Cs2HgCl4 [P21] by PBEsol => mean distance between the Cl site and its first-shell neighbors 2.498 angstrom
SiSeCl₂ [C2/m, no. 12] by rev-vdW-DF2 => mean distance between the Cl site and its first-shell neighbors 2.238 angstrom